Simulation summary

## MgO (100)/SrTiO₃ (100) stack
r²SCAN+rVV10 with HSE06 band edges results
valence-band offset (MgO minus SrTiO₃): -0.339 eV
conduction-band offset (MgO minus SrTiO₃): 3.02 eV
measured: the interface of MgO with SrTiO3: valence band offset = 0 eV (in size)

## cubic PbTiO₃ (100)/HgCdTe₂ (001) [zincblende (100)] interface
r²SCAN+rVV10 results
ideal work of separation: 0.416 J m⁻²
minimum interfacial distance: 2.50 angstrom
interfacial dipole energy: -0.0465 eV

## I4/mcm Mo5Si3(101) on Cm ScAl3N4(010) [wurtzite (11-20)]
r²SCAN+rVV10 results
minimum interfacial distance: 1.77 angstrom
interfacial dipole energy: 1.38 eV

## Ca (110)/ZnO (112̄0) interface
r²SCAN+rVV10 results
remark: this method failed a lab check: work of separation
ideal work of separation: 3.42 J m⁻²

## AlGaAs₂ (001) [zincblende (100)]/PrN (100) interface
r²SCAN+rVV10 results
ideal work of separation: 1.15 J m⁻²
minimum interfacial distance: 1.94 angstrom
interfacial dipole energy: 2.17 eV

## Ba₂OTe (001)/AlInP₂ (001) [zincblende (100)] stack
r²SCAN+rVV10 with HSE06 band edges results
valence-band offset (Ba₂OTe minus AlInP₂): -0.471 eV
conduction-band offset (Ba₂OTe minus AlInP₂): -0.242 eV

## Cu (111)/AlF₃ (101̄0) (rhombohedral trifluoride type)
r²SCAN+rVV10 results
remark: this method failed a lab check: a work of adhesion's change between two substrates
ideal work of separation: 0.220 J m⁻²
work of adhesion (lesser of the work of separation and twice the metal surface energy): 0.220 J m⁻²
contact angle (CA): 152 °

## NdCd (111)/AuSn₄ (010) interface
r²SCAN+rVV10 results
ideal work of separation: 2.08 J m⁻²
minimum interfacial distance: 2.80 angstrom
Φ(NdCd) − Φ(AuSn₄): -1.78 eV

## BaNb₄O₆ (001)/Ti₂O (101̄0) interface
r²SCAN+rVV10 results
ideal work of separation: 2.92 J m⁻²
minimum interfacial distance: 1.98 angstrom
Φ(BaNb₄O₆) − Φ(Ti₂O): -0.766 eV

## Cr₃S₄ bilayer
r²SCAN+rVV10 results
remark: this method failed a lab check: work of separation
W_sep: 0.370 J m⁻²

## AlGaSb₂ (110) covered by Ru
r2SCAN results
energy per unit interface area: 0.948 J m⁻²

## amorphous Al₀.₈Ti₀.₂O₁.₆ on a 4H-SiC substrate
r2SCAN results
remark: a learned potential made the glass
mass density of the insulator: 3.04 g/cm³
electronic contribution to the insulator's dielectric constant: 3.06